| Formula | Space group | System | Theory | Result |
|---|---|---|---|---|
| Cd5ZnS2Te4 | P3m1 | - | SOGGA | bulk modulus 49 GPa |
| Cu2GaFeO4 | P-6m2 | strained +2.25% in shear between [1-100] and [0001] | PBEsol | net moment 0.12 μB/atom |
| ordered CdS0.2Se0.2Te0.6 | Cm | (001) biaxial strain, ε_∥ = +4.5%, ε_⊥ = 0 | HSE06 | calculated band gap 1.08 eV |
| Cu8Al | C2/m | - | EAM (force field) | shear modulus (Hill average) 25.49 GPa; Young's modulus (Hill average) 70.40 GPa; Poisson's ratio (Hill average) 0.381; longitudinal speed of sound in a polycrystal 4.064 km/s; transverse speed of sound in a polycrystal 1.784 km/s; elastic Debye temperature 259.6 K |